| Formula | Space group | Case | Method | Remark | E_f [eV] |
|---|---|---|---|---|---|
| Li2MgTiO4 | I-4m2 | neutral Ti-on-Mg antisite, 40-atom cell, from the pure elements | r2SCAN meta-GGA | - | -0.5 |
| Cs2KRhF6 | Fm-3m | neutral Cs vacancy, 40-atom cell, from the pure elements | r2SCAN meta-GGA | - | 4.6 |
| Mg3Cd2Zn3S8 | Pm | neutral Zn vacancy (site 2 of 3), 32-atom cell, from the pure elements | r2SCAN meta-GGA | doubtful: the cell, or its vacuum, may be too small for this result | 3.9 |
| GaPtV₆ | Pm3̄ | neutral vacant Ga site (Va_Ga), 32-atom cell, μ_i = μ_i(pure element) | r2SCAN meta-GGA | - | 4.1 |
| WMo5C3 | Cm | neutral W vacancy, 36-atom cell, from the pure elements | WC | doubtful: it includes the strain energy of another functional's geometry | 2.7 |
| PdAu6Sn | P-6m2 | neutral Au vacancy (site 2 of 2), 24-atom cell, from the pure elements | DFT (PBEsol) | - | 0.6 |
| AlLaCa₂N | P4/mmm | neutral La-on-Al antisite (La_Al), 30-atom cell, μ_i = μ_i(pure element) | r2SCAN meta-GGA | - | 2.4 |
| IrWNbO₉ | P3 | neutral H interstitial (Hᵢ), 36-atom cell, μ_i = μ_i(pure element) | r2SCAN+SOC | doubtful: it includes the strain energy of another functional's geometry | -1.9 |